We ran DFT (PBEsol) on a substitutional Cd impurity at the Si site in β-silicon carbide (defect charge +1, spin magnetic moment 3 μB) (remark: from a small supercell, whose images affect the defect strongly) and found that its Cd–C interatomic distance (4 closest C neighbours) is 2.16 Å.